Computed values

Formula	Case	Method	Remark	Splitting between the two highest valence bands at K [meV]	ΔV (electrostatic potential averaged over atomic sites, top layer − bottom layer) [mV]
0°-aligned WSe2/WSe2 bilayer (bottom layer AbA, top layer BcB)	at -1% biaxial strain, sites lettered from the bottom, anions in capitals	rev-vdW-DF2 with spin-orbit coupling	not checked against measurements	58	-46.6
0°-aligned WS2/WS2 bilayer (bottom layer AbA, top layer BcB)	at +2% biaxial strain, sites lettered from the bottom, anions in capitals	HSE06 on r2SCAN+rVV10 geometries	not checked against measurements	59	-53.1
0°-aligned MoS2/MoS2 bilayer (bottom layer AbA, top layer BcB)	sites lettered from the bottom, anions in capitals	rev-vdW-DF2 with spin-orbit coupling	not checked against measurements	68	-60.8
a parallel bilayer of MoSe2 in AbA BcB stacking	at -2% biaxial strain, sites lettered from the bottom, anions in capitals	rev-vdW-DF2 with spin-orbit coupling	not checked against measurements	52	-43.6
bilayer WSSe with the S–S interface (Se–W–S/S–W–Se) and AbA BcB stacking	sites lettered from the bottom, anions in capitals	HSE06 on r2SCAN+rVV10 geometries	not checked against measurements	61	-56.7
a parallel bilayer of H-MoTe2 in AbA BcB stacking	under a vertical pressure of 8 GPa, sites lettered from the bottom, anions in capitals	rev-vdW-DF2 with spin-orbit coupling	not checked against measurements	180	-121.6